the interface between a-Sc0.8Ho0.2O1.09N0.27 and 1L tungsten diselenide was studied in dielectric-dependent PBE0 (remark: a learned potential made the glass; this method failed its lab check; 4f levels left out), where its calculated band gap of the dielectric equals 4.447 eV. a crystalline MoNb gate electrode on a-ZrO2, with 7 O/nm² at the interface was studied in DFT-r2SCAN (remark: a learned potential made the glass; this method failed its lab check), where its effective gate work function φ_m,eff equals 4.193 eV. Within a dielectric-dependent hybrid + spin-orbit coupling, the KNb0.5Sb0.5O3/BaZr0.25Ti0.75O3 interface, strained to KNb0.5Sb0.5O3 (001) is found to have a valence band offset of KNb0.5Sb0.5O3 with respect to BaZr0.25Ti0.75O3 of -0.263 eV, a calculated band gap E_g of KNb0.5Sb0.5O3 of 4.527 eV and a calculated band gap E_g of BaZr0.25Ti0.75O3 of 3.464 eV. a B3 aluminum antimonide (110)/cubic cadmium selenide (110) heterostructure was studied in r²SCAN+rVV10 (remark: this method missed its lab check), where its conduction band offset of AlSb with respect to CdSe equals 1.48 eV. Within DFT-r2SCAN, a MoZr gate electrode on a-Al2O3 (remark: a learned potential made the glass; this method failed a lab check: effective work function on HfO₂) is found to have an effective gate work function φ_m,eff of 3.776 eV. Within dielectric-dependent PBE0, the interface between a-Y0.9Al0.1O1.5 and gallium arsenide (remark: a learned potential made the glass; this method failed its lab check) is found to have a calculated band gap of the dielectric of 5.843 eV. the dimolybdenum carbide (110)/rhenium(0001) interface was studied in r²SCAN+rVV10, where its work of separation (WoS) equals 4.63 J m-2, its work of adhesion (capped at twice the metal surface energy) equals 4.63 J m-2, its Young–Dupré contact angle equals 64 deg and its equilibrium interface separation d_eq equals 1.84 Å. Within r²SCAN with HSE06 band edges, F-terminated diamond(110) with a niobium dihydride overlayer (remark: this method failed its lab check) is found to have an E_c − E_F at the interface of 0.89 eV and an E_F − E_v at the interface of 4.41 eV. orthorhombic Pt2Ge3(100) on a tetragonal CdZnTe2(100) [zincblende (110)] substrate was studied in r²SCAN+rVV10 (remark: this method failed a lab check: work of separation), where its work of interfacial separation equals 1.29 J m-2. Nb3Pb on AlN(0001) was studied in r²SCAN with HSE06 band edges (remark: this method failed its lab check), where its E_c − E_F at the interface equals 2.51 eV and its E_F − E_v at the interface equals 3.10 eV. amorphous Zr0.7Nb0.3O1.31N0.56 on 4H-SiC was studied in DFT-r2SCAN (remark: a learned potential made the glass), where its density ρ of the insulating film equals 5.331 g cm⁻³ and its ε_inf (insulator) equals 5.913. largely disordered Be3Zr on amorphous HfO2 with 4.5 O/nm² between them was studied in DFT-r2SCAN (remark: a learned potential made the glass; this method failed its lab check), where its effective gate work function φ_m,eff equals 3.507 eV. Within HSE06 + spin-orbit coupling, Si0.125Ge0.875/Si0.5Ge0.5 on Si0.5Ge0.5(001) is found to have a conduction band offset of Si0.5Ge0.5 with respect to Si0.125Ge0.875 of -0.204 eV, a valence band offset of Si0.125Ge0.875 with respect to Si0.5Ge0.5 of 0.396 eV, a calculated band gap E_g of Si0.125Ge0.875 of 0.777 eV and a calculated band gap E_g of Si0.5Ge0.5 of 0.968 eV. Within r²SCAN+rVV10, cubic titanium nitride (100) on a CsCl-type YAg(110) substrate is found to have a work of interfacial separation of 1.90 J m-2, a minimum interfacial distance of 2.35 Å and a ΔΦ (TiN relative to YAg) of -0.52 eV. Within r²SCAN+rVV10, trigonal BaMg2As2(10-11) on a cubic lead selenide (100) substrate is found to have a work of interfacial separation of 0.80 J m-2, a minimum interfacial distance of 2.65 Å and an interfacial dipole of -0.95 eV. the yttrium orthosilicate (001)/nickel(001) interface was studied in r²SCAN+rVV10 with HSE06 band edges, where its E_c − E_F at the interface equals 3.39 eV. Within r²SCAN+rVV10, monoclinic tantalum pentoxide (100) on a hexagonal tungsten carbide (11-20) substrate (remark: this method missed its lab check) is found to have a clamped-ion relative permittivity of the film in the thickness direction of 5.12. PtRe on amorphous HfSiO4 was studied in DFT-r2SCAN (remark: a learned potential made the glass), where its vacuum work function of the separated metal slab equals 4.919 eV and its rigid work of separation equals 0.851 J m-2. Within r²SCAN+rVV10, ferroelectric orthorhombic hafnium oxide (110) on a 3C-Ag(110) substrate (remark: this method missed its lab check) is found to have a film material's bulk k-value (static, out-of-plane) of 20.6 and a high-frequency relative permittivity ε_∞ of the film's bulk crystal along the interface normal of 4.78. cubic nickel monoaluminide (110) on a chalcopyrite magnesium germanium phosphide (101) substrate was studied in r²SCAN+rVV10 (remark: this method failed a lab check: work of separation), where its work of interfacial separation equals 1.50 J m-2. the β-Al0.5Ga1.5O3/β-Al1.5In0.25Ga0.25O3 interface, strained to β-Al1.5In0.25Ga0.25O3 (−201) was studied in a dielectric-dependent hybrid + spin-orbit coupling, where its conduction band offset of β-Al1.5In0.25Ga0.25O3 with respect to β-Al0.5Ga1.5O3 equals 0.662 eV, its calculated band gap E_g of β-Al0.5Ga1.5O3 equals 5.599 eV and its calculated band gap E_g of β-Al1.5In0.25Ga0.25O3 equals 6.357 eV. 6H-SiC(0001) with a lutetium overlayer was studied in DFT-r2SCAN, where its interfacial energy γ equals 0.28 J m-2. P-4m2 Si3Ge(112) [diamond structure (110)] on P-4m2 InGaP2(112) [zincblende (110)] was studied in r²SCAN+rVV10 (remark: not checked against measurements), where its valence band offset of Si3Ge with respect to InGaP2 equals 0.33 eV and its conduction band offset of Si3Ge with respect to InGaP2 equals -0.59 eV. orthorhombic Cu3Sn(001) on a matlockite-type lead fluorobromide (001) substrate was studied in r²SCAN+rVV10 (remark: this method failed a lab check: work of separation), where its work of interfacial separation equals 0.30 J m-2.